* Pt₇CuGe₂ in I4/mmm, No. 139: DFT (r2SCAN) mean Bader charge on platinum atoms -0.32 e, mean Bader charge on copper atoms 0.52 e, mean Bader charge on germanium atoms 0.86 e
* Ti2Ni4Ga3 in C2/m: DFT (r2SCAN) shortest Ni–Ga bond length 2.42 angstrom, shortest Ti–Ni bond length 2.42 angstrom
* Ac2PuH8 in Immm: DFT (r2SCAN) average Bader volume of Ac 23.3 Å³, average Bader volume of Pu 22.2 Å³, average Bader volume of H 8.8 Å³
* Bi₂InO₄Br in P4/mmm, No. 123: DFT (r2SCAN) shortest Bi–O bond length 2.22 angstrom, shortest In–O bond length 2.32 angstrom, shortest Bi–Br bond length 3.47 angstrom
* Ca₅P₈ in C2/m, No. 12: DFT (r2SCAN) distance to the convex hull 0.0 meV per atom, E_coh 3.97 eV atom⁻¹, theoretical density 2.54 g/cm^3
* PaPdP₂ in I4/mmm, No. 139: DFT (r2SCAN) density of states at the Fermi level 0.30 per eV per atom
* K₂TlCdCl₅ in Immm, No. 71: r2SCAN+rVV10 electron density-of-states effective mass 2.4 m₀, effective DOS Nc (T = 300 K) 9.1e+19 cm⁻³, spacing of the two lowest CBs 0.25 eV, hole effective mass 1.6 m₀, hole density-of-states effective mass 8.0 m₀, NV (300 K) 5.7e+20 cm⁻³
* Cs3KZn2H8 in P-3m1: DFT (r2SCAN) average Bader volume of Cs 40.0 Å³, average Bader volume of K 21.6 Å³, average Bader volume of Zn 17.6 Å³, average Bader volume of H 14.0 Å³
* YAg₆In₆ in Immm, No. 71: DFT (r2SCAN) intensity reflection coefficient at 450 nm 69 %, intensity reflection coefficient at 550 nm 68 %, intensity reflection coefficient at 633 nm 69 %, intensity reflection coefficient at 650 nm 68 %
* AcCoRhO₆ in P312, No. 149: r2SCAN+U Néel temperature 133 K, mean-field transition temperature TMF 170 K, Curie-Weiss temperature θCW 86 K, bandwidth of spin-wave excitations 41 meV, speed of the fastest magnons 8.3 km/s, min. magnon speed 6.0 km/s
* ScFe₂Si₂ in I4/mmm, No. 139: DFT (r2SCAN) ε2^inter(3 eV) 12, ε2^inter(5 eV) 8.3
* Tl2SnCl4F2 in C2/m: r2SCAN + spin-orbit coupling r2SCAN+SOC band gap 3.34 eV
* BiMgO₂F in P2₁/m, No. 11: DFT (r2SCAN) hole mass mh at 7 degrees from [101] 3.7 m₀, mh* along b 4.0 m₀, hole band mass in a direction inclined at 24° to [100] 7.7 m₀
* YMg₄Ag₅ in P4/mmm, No. 123: DFT (r2SCAN) intraband plasma frequency 6.31 eV, square root of the mean-square Fermi velocity 8.93 ×10⁵ m/s, product of resistivity and mean free path 11.7 ×10⁻¹⁶ Ω m², lowest free-carrier plasma energy 5.75 eV, largest principal value of ωp 6.57 eV, resistivity scaling figure of merit ρλ for the best axis 10.5 ×10⁻¹⁶ Ω m²
* Nb₄C₂SbAs in P-6m2, No. 187: DFT (r2SCAN) ε2^inter(3 eV) 13, ε2^inter(5 eV) 12
* FeNiB in Ima2, No. 46: DFT (r2SCAN) Fe atomic magnetic moment μ(Fe) 2.48 μB, Ni atomic magnetic moment μ(Ni) 0.44 μB, B atomic magnetic moment μ(B) -0.10 μB
* CaPdO₃ in R-3, No. 148: r2SCAN shifted to the HSE06 gap optical absorption edge at 1 μm⁻¹ (direct transitions only) 3.07 eV, calculated onset–gap separation (E_onset − E_gap) 0.03 eV, optical absorption edge at 10 μm⁻¹ (direct transitions only) 3.23 eV, α at 589 nm (direct transitions only) 0.00 per μm, theoretical maximum power conversion efficiency of a 0.5 μm thick solar cell from direct absorption 3.8 %
* Sr₃Co₂TaO₉ in C2, No. 5: r2SCAN+U d ln M/d ln V 0.40, bulk modulus under hydrostatic loading 143 GPa
* iron trialuminide in Cmcm, No. 63: DFT (r2SCAN) Fe 3d PDOS per atom integrated over occupied states 7.2, EF-referenced center of mass of the occupied Fe 3d partial DOS -1.54 eV, Al 3p PDOS per atom integrated over occupied states 2.2, EF-referenced center of mass of the occupied Al 3p partial DOS -3.93 eV
* Ca₃BrCl₅ in Cmmm, No. 65: r2SCAN+rVV10 mean Bader charge on calcium atoms 1.61 e, mean Bader charge on bromine atoms -0.78 e, mean Bader charge on chlorine atoms -0.81 e
* SrCuBi2 in I4/mmm: r2SCAN+rVV10 intensity reflection coefficient at 450 nm 37 %, intensity reflection coefficient at 550 nm 31 %, intensity reflection coefficient at 633 nm 54 %, intensity reflection coefficient at 650 nm 57 %
* YSc₂Mg₃ in P4/mmm, No. 123: DFT (r2SCAN) mean Bader charge on yttrium atoms 1.00 e, mean Bader charge on scandium atoms 0.89 e, mean Bader charge on magnesium atoms -0.92 e
* Sr₃Mg₅Zn₆ in Immm, No. 71: DFT (r2SCAN) Zn 3d PDOS per atom integrated over occupied states 10, EF-referenced center of mass of the occupied Zn 3d partial DOS -7.39 eV
* NbI₃BrCl in P-1, No. 2: r2SCAN+rVV10 mean Bader charge on niobium atoms 1.95 e, mean Bader charge on iodine atoms -0.32 e, mean Bader charge on bromine atoms -0.44 e, mean Bader charge on chlorine atoms -0.54 e
* SrRh₄Ge₆ in I-42m, No. 121: DFT (r2SCAN) real dielectric function ε1(633 nm) 15, imaginary part of the dielectric function at 633 nm 20
* Zr₃Ti₃Ga₂Si in P-62m, No. 189: DFT (r2SCAN) Zr 4d PDOS per atom integrated over occupied states 3.1, EF-referenced center of mass of the occupied Zr 4d partial DOS -1.29 eV, Ti 3d PDOS per atom integrated over occupied states 2.8, EF-referenced center of mass of the occupied Ti 3d partial DOS -1.13 eV, Ga 4s PDOS per atom integrated over occupied states 1.2, EF-referenced center of mass of the occupied Ga 4s partial DOS -6.40 eV
* Ag₅Al₇ in Pmm2, No. 25: DFT (r2SCAN) intraband plasma frequency 5.80 eV, square root of the mean-square Fermi velocity 8.06 ×10⁵ m/s, product of resistivity and mean free path 12.8 ×10⁻¹⁶ Ω m², lowest free-carrier plasma energy 5.54 eV, largest principal value of ωp 6.14 eV, resistivity scaling figure of merit ρλ for the best axis 11.2 ×10⁻¹⁶ Ω m²
* La₈Bi₅Te in I-4, No. 82: r2SCAN+rVV10 EFG Vzz (Te) 8.75 ×10²¹ V/m², Te quadrupolar asymmetry parameter ηQ 0.00
* C₄H₂₀MnN₂O₁₀S₂ in P-1, No. 2: r2SCAN+U+rVV10 bulk modulus B 29 GPa
* Hf₅Rh₆Pd in Immm, No. 71: DFT (r2SCAN) Hf 5d PDOS per atom integrated over occupied states 2.8, EF-referenced center of mass of the occupied Hf 5d partial DOS -3.38 eV, Rh 4d PDOS per atom integrated over occupied states 8.3, EF-referenced center of mass of the occupied Rh 4d partial DOS -3.27 eV, Pd 4d PDOS per atom integrated over occupied states 9.2, EF-referenced center of mass of the occupied Pd 4d partial DOS -3.35 eV
* Ni₃Ge₂ in Cmcm, No. 63: DFT (r2SCAN) single-crystal elastic constant C44 96.9 GPa, single-crystal elastic constant C55 97.0 GPa, single-crystal elastic constant C66 61.1 GPa
* NiRhPt₂ in P4/mmm, No. 123: DFT (r2SCAN) partial DOS of Ni 3d states at EF per eV and Ni atom 1.50, partial DOS of Rh 4d states at EF per eV and Rh atom 1.32, partial DOS of Pt 5d states at EF per eV and Pt atom 0.88